[DFT (r2SCAN)] O₈Sn₂Ti₃ [R32, No. 155]: total magnetic moment per atom = 0.00 Bohr magnetons per atom
[r2SCANh] P₃₂Si₇Sn₈TiZn₁₆ [P4̄, No. 81]: total magnetic moment per atom = 0.00 Bohr magnetons per atom
[r2SCAN+U+rVV10] Ag₇Ca₄Co₁₅Mn₆O₄₂ [P3, No. 143] (remark: the magnetic order is undecided): total magnetic moment per atom = 0.24 Bohr magnetons per atom
[DFT (r2SCAN)] Co₄ZnZr [F4̄3m, No. 216]: total magnetic moment per atom = 0.94 Bohr magnetons per atom